Simulation summary

PET-MAD-S 1.6 (machine-learned potential) run on (110) InAuPdPt surface (space group Pmm2, #25), 7.1 Å film finished: surface energy σ = 1.08 J m⁻²
MACE-MPA-0 (machine-learned potential) run on (11-20) Al4HgNi surface (space group R-3m, #166), 8.3 Å film finished: surface energy σ = 1.00 J m⁻²
MACE-MPA-0 (machine-learned potential) run on baddeleyite (ZrO2), (010) face, 5.2 Å film (remark: doubtful: the cell's symmetry or starting geometry may have kept it from a lower structure) finished: surface energy σ = 2.11 J m⁻²; vs observed: ZrO2 (monoclinic, P21/c): mean surface energy = 3.4 J/m² (surface enthalpy, anhydrous surface, averaged over facets, calorimetry on nanoparticles)
r2SCAN meta-GGA run on (11-20) HfIn2MgO6 surface (space group P-3m1, #164), 5.2 Å film finished: surface energy σ = 1.10 J m⁻²
DFT (PBE) run on (010) HgCd2SeTe2 surface (space group Imm2, #44), 6.9 Å film finished: surface energy σ = 0.19 J m⁻²
DFT (PBE) run on (0001) TaSi surface (space group P63/mmc, #194), 4.9 Å film (remark: doubtful: it includes the strain energy of another functional's geometry) finished: surface energy σ = 1.37 J m⁻²
PET-MAD-S 1.6+D3(BJ) (machine-learned potential) run on (110) rock-salt KF surface, 5.6 Å film finished: surface energy σ = 0.60 J m⁻²
DFT (PBEsol) run on wurtzite HgTe (space group P63mc), (10-10) surface, 12.0 Å film finished: surface energy σ = 0.15 J m⁻²